Compound & Space group & System & Method & Result \\
\hline
Nb5MoC3N3 & P3m1, trigonal & - & r²SCAN & density of states within about 0.4 eV of the Fermi level 0.366 states/eV per atom \\
Ti4AuInC2 & P-6m2, hexagonal & substitutional Al impurity at the In site (Al(In)), 1 of 4 replaced & r²SCAN & density of states within about 0.4 eV of the Fermi level 0.555 states/eV per atom \\
Cu2In & Cmcm, orthorhombic & neutral Cu-on-In antisite (Cu(In)), 36 atoms per supercell & r²SCAN & density of states within about 0.4 eV of the Fermi level 0.273 states/eV per atom \\
FeAg3C6N6 & P-31m & P substituting for C, 1 in 12 & optB88-vdW & density of states within about 0.4 eV of the Fermi level 0.330 states/eV per atom; spin polarisation near the Fermi level -32.90 %; largest spin moment on one atom 0.731 μB \\
Zr3Te & P4/mmm & S substituting for Te, 1 in 8 & v2-sregTM & density of states within about 0.4 eV of the Fermi level 0.904 states/eV per atom \\
FeCo7 & P-6m2, hexagonal & substitutional Al impurity at the Co site (Al(Co)) (site 3 of 4), 14.3% Al doping & LDA & density of states within about 0.4 eV of the Fermi level 1.249 states/eV per atom; spin polarisation near the Fermi level -29.75 %; net spin moment of the cell 10.81 μB; largest spin moment on one atom 2.310 μB \\
CuRh2O4 & Fd-3m & S substituting for O, 1 in 16 & HSE & density of states within about 0.4 eV of the Fermi level 0.010 states/eV per atom; net spin moment of the cell 4 μB; largest spin moment on one atom 0.723 μB \\
BaInP & Pnma, orthorhombic & substitutional Sb impurity at the P site (Sb(P)), 1 of 8 replaced & GGA-PBEsol & density of states within about 0.4 eV of the Fermi level 0.204 states/eV per atom \\